Computed values

| compound | case | method | remark | result |
|---|---|---|---|---|
| gaseous Mg(NHMe)(NEtMe) | name: (ethylmethylamido)(methylamido)magnesium | binary-encounter-Bethe (BEB) theory on Hartree-Fock orbitals with an ωB97M-V threshold | this method missed its lab check | maximum total electron ionization cross section σ_max 18.8 Å² |
| gaseous Mg(iPr-amd)2 | name: bis(N,N'-diisopropylacetamidinato)magnesium | binary-encounter-Bethe (BEB) theory on Hartree-Fock orbitals with an ωB97M-V threshold | this method missed its lab check | maximum total electron ionization cross section σ_max 50.9 Å² |
| gaseous triazole | name: 1,2,4-triazole | binary-encounter-Bethe (BEB) theory on G0W0 levels//ωB97X-D3(BJ) | this method missed its lab check | maximum total electron ionization cross section σ_max 9.95 Å² |
| gaseous HfCl2(NH2)2 | name: diamidodichlorohafnium | binary-encounter-Bethe (BEB) theory on G0W0 levels//ωB97X-D3(BJ) | not checked against measurements | maximum total electron ionization cross section σ_max 16.9 Å²; electron kinetic energy at the ionisation cross-section peak (E_peak) 71 eV |
| gaseous InF3(thf) | name: trifluoro(tetrahydrofuran)indium | binary-encounter-Bethe (BEB) theory on G0W0 levels//ωB97X-D3(BJ) | this method missed its lab check | maximum total electron ionization cross section σ_max 18.9 Å² |
| gaseous GeF(OH) | name: fluoro(hydroxo)germanium | binary-encounter-Bethe (BEB) theory on G0W0 levels//ωB97X-D3(BJ) | this method missed its lab check | maximum total electron ionization cross section σ_max 6.25 Å² |
| gaseous MoI5 | name: molybdenum pentaiodide | binary-encounter-Bethe (BEB) theory on G0W0 levels//ωB97X-D3(BJ) | not checked against measurements | maximum total electron ionization cross section σ_max 34.6 Å²; electron kinetic energy at the ionisation cross-section peak (E_peak) 53 eV |
| gaseous GaCl(OEt) | name: chloro(ethoxo)gallium | binary-encounter-Bethe (BEB) theory on Hartree-Fock orbitals with an ωB97M-V threshold | this method missed its lab check | maximum total electron ionization cross section σ_max 12.5 Å² |
| gaseous Hf(NH2)2(NMe2)2 | name: diamidobis(dimethylamido)hafnium | binary-encounter-Bethe (BEB) theory on G0W0 levels//ωB97X-D3(BJ) | not checked against measurements | maximum total electron ionization cross section σ_max 28.8 Å²; electron kinetic energy at the ionisation cross-section peak (E_peak) 72 eV |
| gaseous HfCp(NH2) | name: amido(cyclopentadienyl)hafnium | binary-encounter-Bethe (BEB) theory on G0W0 levels//ωB97X-D3(BJ) | not checked against measurements; spin-contaminated | maximum total electron ionization cross section σ_max 21.5 Å²; electron kinetic energy at the ionisation cross-section peak (E_peak) 65 eV |
| gaseous MgHCl | name: chlorohydridomagnesium | binary-encounter-Bethe (BEB) theory on Hartree-Fock orbitals with an ωB97M-V threshold | this method missed its lab check | maximum total electron ionization cross section σ_max 6.60 Å² |
| gaseous SbOCl | name: chlorooxoantimony | binary-encounter-Bethe (BEB) theory on G0W0 levels//ωB97X-D3(BJ) | this method missed its lab check | maximum total electron ionization cross section σ_max 9.37 Å² |
| gaseous TiCpCl | name: chloro(cyclopentadienyl)titanium | binary-encounter-Bethe (BEB) theory on G0W0 levels//ωB97X-D3(BJ) | not checked against measurements | maximum total electron ionization cross section σ_max 19.4 Å²; electron kinetic energy at the ionisation cross-section peak (E_peak) 71 eV |
| gaseous In(iPr-fmd)2 | name: bis(N,N'-diisopropylformamidinato)indium | binary-encounter-Bethe (BEB) theory on G0W0 levels//ωB97X-D3(BJ) | this method missed its lab check | maximum total electron ionization cross section σ_max 55.0 Å² |
| gaseous IrO2I2 | name: diiododioxoiridium | binary-encounter-Bethe (BEB) theory on G0W0 levels//ωB97X-D3(BJ) | not checked against measurements | maximum total electron ionization cross section σ_max 18.4 Å²; electron kinetic energy at the ionisation cross-section peak (E_peak) 70 eV |
| gaseous SbH2(SH) | name: dihydrido(sulfanyl)antimony | binary-encounter-Bethe (BEB) theory on Hartree-Fock orbitals with an ωB97M-V threshold | this method missed its lab check | maximum total electron ionization cross section σ_max 9.76 Å² |